Formula, Space group, Case, Functional, Remark, Result
CsZnI3, "C2/m, monoclinic", -, HSE06, -, calculated band gap 4.19 eV
Zr6MoWN12, "Cm, monoclinic", -, HSE06, -, enthalpy of mixing ΔH_mix from the Cmc21 end members Zr3WN6 and Zr3MoN6 0.082 meV per atom
BaAu4As2, C2/m, "(100) surface, 12.0 Å film", r2SCAN, -, mean nearest-neighbor separation 2.595 Å; slab thickness between the outermost nuclei 11.06 Å; smallest interatomic separation 2.402 Å
Zn3S2Se, Cmc21, "In substituting for Zn (site 3 of 3), 16.7% In", PBEsol, -, calculated largest gap near EF 0.862 eV; calculated ε(lowest unoccupied) − ε(highest occupied) 0.000 eV
Ca3SeC3, "P-6m2, hexagonal", -, WC, doubtful: it includes the strain energy of another functional's geometry, formation energy per atom -0.61 eV/atom
TiAgCu4, "F-43m, cubic", "Au-for-Cu substitution, 1 of 16 replaced", HSE06, -, DOS within ~0.4 eV of EF 0.448 states/eV per atom
scheelite-type YVO4, I41/a, "neutral Y vacancy, 24-atom cell", LMBJ, -, total spin magnetic moment of the cell 3 Bohr magnetons; maximum local spin moment 0.651 Bohr magnetons
IrCuO4, "I41md, tetragonal", -, r2SCAN, -, DOS within ~0.4 eV of EF 0.556 states/eV per atom
SrPd2Al, "P63/mmc, hexagonal", "neutral vacant Al site, relative to the pure elements, supercell of 32 atoms", PET-OMAD-S (machine-learned potential), -, E_form 2.49 eV
Sc4Co2Au, -, "film with its surfaces parallel to the (0001) planes, roughly 14 angstroms thick, using the ordered phase's crystallographic axes, outermost scandium atoms replaced by yttrium", PBEsol, -, mean nearest-neighbor separation 2.684 Å; thickness between the outermost atoms 13.09 Å; minimum distance d_min from a substitution site to any atom in the rest of the slab 2.894 Å
CaSc2Zn9, "C2/m, monoclinic", "Au-for-Zn substitution (site 2 of 3), 1 of 27 replaced", mBEEF, doubtful: it includes the strain energy of another functional's geometry, energy of substitution -0.70 eV
CrTi2TaN4, "P2/m, monoclinic", -, PBEsol, -, net magnetization 0.17 μB per atom